DFT results

With DFT-HSE06, we obtain for the (010) surface of monoclinic Ga₂Sr₂Ge in #12 (slab thickness = 4.2 Å) a calculated bandgap of 0.0 eV. Calculations on the (010) surface of monoclinic Cd₃MgSSe₃ in #8 (slab thickness = 8.5 Å) with DFT-HSE06 yield a calculated bandgap of 2.8 eV. With DFT (LDA), we obtain for δ-CuTi a calculated bandgap of 0.0 eV. With DFT-HSE06, we obtain for Hg3STe2 in I-4m2 a calculated bandgap of 0.0 eV. Calculations on the (100) surface of tetragonal Pt₂Ir₂La₂P₃ in #119 (slab thickness = 4.1 Å) with DFT-HSE06 yield a calculated bandgap of 0.0 eV. Calculations on the (100) surface of NbGeAs in P4/nmm (8.9 Å film) with DFT-r2SCAN yield a calculated bandgap of 0.0 eV. With HISS, we obtain for the (010) surface of triclinic RbSbF₃Br in #2 (slab thickness = 20.4 Å) a calculated bandgap of 5.3 eV. Calculations on a (110)-cut slab of copper gallium ditelluride (thickness of about 8 Å, with substitution of the outermost Te by Se) with SCAN yield a calculated bandgap of 1.1 eV. With DFT-HSE06, we obtain for AuCu2Zn in I-4m2 a calculated bandgap of 0.0 eV. Calculations on orthorhombic Sn₂CaS₅ in #59 with r2SCAN+rVV10 yield a calculated bandgap of 1.6 eV. With DFT-HSE06, we obtain for the (010) surface of orthorhombic Sc₃As₂ in #62 (slab thickness = 5.8 Å) a calculated bandgap of 0.0 eV. Calculations on the (100) surface of monoclinic Pd₂PtCo₃ in #12 (slab thickness = 5.5 Å) with DFT-r2SCAN yield a calculated bandgap of 0.0 eV. With r2SCANh+SOC, we obtain for monoclinic Zn₂HgMgSeS₃ in #8 a calculated bandgap of 2.3 eV. With HSEsol, we obtain for the (110) surface of orthorhombic Al₈Cu₃Ag₂ in #65 (slab thickness = 6.8 Å) a calculated bandgap of 0.0 eV. With DFT (LDA), we obtain for CoCuInBi in Pmc21 a calculated bandgap of 0.0 eV. With GW (G₀W₀@r2SCAN), we obtain for tetragonal Sn₂BeMgAs₄ in #82 a calculated bandgap of 1.4 eV. Calculations on the (100) surface of Li2RuSnO6 in Pnn2 (7.4 Å film) with DFT-PBEsol yield a calculated bandgap of 0.0 eV. With DFT-HSE06, we obtain for the (010) surface of orthorhombic SrHOI in #62 (slab thickness = 8.4 Å) a calculated bandgap of 4.5 eV. With DFT-r2SCAN, we obtain for the (010) surface of orthorhombic GaCuAu₄ in #65 (slab thickness = 10.9 Å) a calculated bandgap of 0.0 eV. Calculations on a (001)-cut slab of Zr₃As₂ (thickness of about 10 Å, with substitution of the outermost Zr by Ta) with DFT-HSE06 yield a calculated bandgap of 0.0 eV. With GW (G₀W₀@r2SCAN), we obtain for monoclinic WMo₃SeS₇ in #8 a calculated bandgap of 1.3 eV. Calculations on GaAl3As2PBi in Cm with DFT-HSE06 yield a calculated bandgap of 0.8 eV. With HSE12, we obtain for the (110) surface of tetragonal Al₄NiPtRu₂ in #123 (slab thickness = 6.4 Å) a calculated bandgap of 0.0 eV. With HISS, we obtain for tetragonal Co₅Fe₃ in #139 a calculated bandgap of 0.0 eV. Calculations on YScAuAg in F-43m with DFT-HSE06 yield a calculated bandgap of 0.0 eV. With DFT-r2SCAN, we obtain for the (110) surface of tetragonal cadmium germanium nitride in #122 (slab thickness = 3.5 Å) a calculated bandgap of 1.5 eV. With DFT-HSE06, we obtain for a (100) film of BaNiO2 (about 14 Å thick) a calculated bandgap of 1.5 eV. Calculations on monoclinic CdMgTe₂ in #8 with GLLB-SC yield a calculated bandgap of 2.7 eV. With DFT-HSE06, we obtain for rhombohedral Au₂SbTe in #166 a calculated bandgap of 0.0 eV. Calculations on the (100) surface of In3BiTe4 in I4/mmm (9.4 Å film) with DFT-HSE06 yield a calculated bandgap of 0.0 eV. With DFT-HSE06, we obtain for the (100) surface of monoclinic Ga₅P₂As₂Sb in #5 (slab thickness = 4.5 Å) a calculated bandgap of 0.0 eV. Calculations on the (100) surface of tetragonal SnInRh₂ in #139 (slab thickness = 4.4 Å) with DFT-HSE06 yield a calculated bandgap of 0.0 eV.